First-principles data

According to LDA, the Au_Pt defect in Zr2PtSi2 [P4/mbm] (site fraction 1/6) (remark: doubtful: it includes the strain energy of another functional's geometry) has a substitutional energy of 1.37 eV.